PBEsol gives Br₄InKTl₂ in P2/m ((100)-plane biaxial strain: -2.4%, cell clamped out of plane) (remark: without LO-TO splitting) a highest zone-center phonon of 132 cm⁻¹. LDA predicts that CGe₃ in C2/m (remark: without LO-TO splitting) has a highest zone-center phonon of 666 cm⁻¹. PET-OMat-S (machine-learned potential) predicts that InAlB2P4 in Pmm2 (remark: without LO-TO splitting) has a highest zone-center phonon of 639 cm⁻¹. HSE06 predicts that La₂STe in R-3m (remark: without LO-TO splitting) has a highest zone-center phonon of 274 cm⁻¹. PBEsol gives HfNbRuZn in I4/mmm (remark: without LO-TO splitting) a highest zone-center phonon of 217 cm⁻¹. r2SCAN predicts that MgSSeTeZn₂ in Cm (remark: without LO-TO splitting) has a highest zone-center phonon of 354 cm⁻¹. PBEsol predicts that Pb₂S₃Sr in Immm (remark: without LO-TO splitting) has a highest zone-center phonon of 216 cm⁻¹. optPBE-vdW predicts that hexagonal tungsten carbide (remark: without LO-TO splitting) has a highest zone-center phonon of 596 cm⁻¹. r2SCAN gives In2GaNSb2 in P-4m2 (remark: without LO-TO splitting) a highest zone-center phonon of 358 cm⁻¹. PBEsol predicts that C₅CrSi₂W₂ in P3m1 (remark: without LO-TO splitting) has a highest zone-center phonon of 792 cm⁻¹. PBEsol predicts that AlAs₃Ga₃N in Pmm2 (remark: without LO-TO splitting) has a highest zone-center phonon of 434 cm⁻¹. PBEsol gives L10 IrV in P4/mmm (remark: without LO-TO splitting) a highest zone-center phonon of 246 cm⁻¹.